| Crystal | Symmetry | Case | Method | Remark | Result |
|---|---|---|---|---|---|
| (010) CaYCuSe2S surface | Cmcm, #63 | terminated by Ca over 2 Se, from the bulk band edges | r²SCAN | - | electron affinity 2.2 eV |
| (011) C8H16Mn3N6O16 surface | P-1, #2 | terminated by H over H, OH, OH, OH, ONH, CO and C3H, from the bulk band edges | r2SCAN+U+rVV10 | - | electron affinity 2.7 eV |
| (011) CaYCuS3 surface | Cmcm, #63 | terminated by Cu over S | r²SCAN | - | filled surface states above valence top 0.96 eV; tensile surface stress averaged over directions 0.2 N/m |
| (110) beta-FeSi2 surface | - | terminated by Si over Si and Si, from the bulk band edges | r²SCAN | - | electron affinity 4.1 eV |
| chalcopyrite BeSnAs2 | I-42d | Al on Be's site | HSE06 | - | transition level above valence band (+1/0) 1.31 eV; transition level below conduction band (+1/0) 0.03 eV |
| Cd5TeS4 | I-4m2, #119 | V_S defect, 4f position, fractional coordinates 0, 0.5, 0.64 | DD-RSH-CAM | - | transition level above valence band (+2/0) 0.99 eV; transition level below conduction band (+2/0) 0.78 eV |
| (110) CuGaSnS4 surface | I-4, #82 | terminated by half a layer of GaS2 over CuSnS2 | r²SCAN | - | work function 6.0 eV |
| (10-10) Y6FeSb2 surface | P-62m, #189 | terminated by Y over Sb and Y | r2SCAN+rVV10 | - | moment within spheres of topmost atoms (Fe) 2.67 μB |
| Zr3TaTe8 | R-3m, #166 | - | r2SCAN+rVV10 | - | layer thickness between outermost nuclei 3.63 Å; layer spacing in the crystal 7.00 Å; shortest contact between layers 4.04 Å |
| sphalerite-type CdTe | - | Ag_Cd–H_i pair | r²SCAN | - | binding energy (positive if they attract) (Ag_Cd(-1) + H_i(+1) → Ag_Cd–H_i(0)) 0.71 eV |
| PbUO2(SeO3)2 | Pmc21, #26 | Cl_O defect, Wyckoff site 4c, atomic coordinates 0.35, 0.35, 0.61 | HSE06 | - | transition level above valence band (+1/0) 2.73 eV; transition level below conduction band (+1/0) 0.82 eV; transition level above valence band (0/-1) 3.17 eV; transition level below conduction band (0/-1) 0.38 eV |
| Ca5Ga6O14 | Cmc21, #36 | Cl_O defect, 8b site (0.16, 0.15, 0.91), under growth conditions most favorable to the defect | r2SCAN with HSE06 band edges | - | formation energy with Fermi level in mid gap 0.20 eV |
| (001) Cu5Sn2S7 surface | C2, #5 | terminated by Cu over S and, on the other side, terminated by S over Cu | r²SCAN | - | mean surface energy 0.53 J/m²; mean tensile surface stress averaged over directions -0.1 N/m |
| As2Se2S | C2/m, #12 | Se_S defect | r2SCAN+rVV10 with HSE06 band edges | - | transition level above valence band (0/-2) 0.85 eV; transition level below conduction band (0/-2) 0.26 eV |
| BeS1−xSex (x = 0.892) | F-43m, #216 | random solid solution | r²SCAN | - | mixing energy 4.9 meV/atom; interaction parameter 0.102 eV per shared site; density 4.08 g/cm³; volume above Vegard's law 0.0 % |
| ScxBi1−xVO4 (x = 0.25) | I41/amd, #141 | random solid solution | r²SCAN | - | volume 14 Å³/atom |
| Li2Pt3B | P4332, #212 | - | r²SCAN | - | formation energy -0.6 eV/atom |
| double perovskite Ba2ScTaO6 | Fm-3m | Ba on Sc's site | HSE06 | - | transition level above valence band (+1/-1) 1.32 eV; transition level below conduction band (+1/-1) 3.33 eV |
| Cu2MgSiTe3S | Cm, #8 | V_S defect, defect formation energy minimized over growth conditions | r2SCAN+rVV10 with HSE06 band edges | - | formation energy with Fermi level at valence band top (charge 0) 1.63 eV; formation energy with Fermi level at valence band top (charge -1) 2.91 eV; formation energy with Fermi level at valence band top (charge -2) 4.48 eV |
| leiteite ZnAs2O4 | - | F_O defect, Wyck. 4e, frac. coords [0.5, 0.24, 0.69] | HSE06 | - | transition level above valence band (+1/0) 3.20 eV; transition level below conduction band (+1/0) 1.64 eV; transition level above valence band (0/-1) 3.61 eV; transition level below conduction band (0/-1) 1.23 eV |
| DyCuSn | P63mc | neutral Cu vacancy, Cu-rich | r²SCAN | - | formation energy 0.9 eV |
| Ba2GaNbO6 | Fm-3m, #225 | small electron polaron | r²SCAN | - | trapping energy 0.55 eV; level below conduction band 1.45 eV; distortion energy 0.90 eV |
| (010) CsMn2V2O7Cl surface | Pma2, #28 | terminated by half a layer of Mn2Cl2 over Cs, from the bulk band edges | r2SCAN+U | - | electron affinity 3.6 eV |
| Cs2SO4 | Pnma, #62 | Cd_Cs defect, Wyckoff site 4c, atomic coordinates 0.33, 0.25, 0.91 | r2SCAN with HSE06 band edges | - | transition level above valence band (+1/-1) 3.36 eV; transition level below conduction band (+1/-1) 3.66 eV |
| monoclinic Ga2O3 | - | N_O–Si_Ga pair | HSE06 | - | transition level above valence band (+2/+1) 0.95 eV; transition level below conduction band (+2/+1) 3.24 eV; transition level above valence band (+1/0) 1.91 eV; transition level below conduction band (+1/0) 2.28 eV |
| tetradymite-type Bi2Te2Se | R-3m | N on Te's site | HSE06 | - | transition level above valence band (0/-1) 0.00 eV; transition level below conduction band (0/-1) 0.71 eV |
| (100) Nb9MoO25 surface | C2, #5 | terminated by O over Nb, O (out of NbO), half a layer of O, Nb (out of NbO), O, O and O | r2SCAN+U | - | work function 3.7 eV |
| Ruddlesden-Popper Sr2TiO4 | I4/mmm | Li on Sr's site, in the growth that favours it most | r2SCAN with HSE06 band edges | - | formation energy with Fermi level in mid gap 1.42 eV |
| (111) full-Heusler Ru2TiSi surface | - | terminated by half a layer of Ti over Ru, from the bulk band edges | HSE06 | - | ionization potential 3.0 eV |
| (010) BaAl2O4 surface | P212121, #19 | terminated by Ba2O2 over 2 Al and, on the other side, terminated by 2 Al over 2 O, pattern: 1 of 2 that end so | r²SCAN | - | mean surface energy 1.22 J/m²; filled surface states above valence top 0.88 eV; mean tensile surface stress averaged over directions -0.1 N/m |
| (10-11) Th7Ir3 surface | P63mc, #186 | terminated by Ir over 3 Th and 2 Th | r²SCAN | - | work function 3.2 eV |
| Li4TaNb3O12 | R3 | F on O's site, site 9b at 0.01 0.38 0.47 | r2SCAN with HSE06 band edges | further charges may be stable | emission width at 300 K (hole capture at charge 0) 0.67 eV |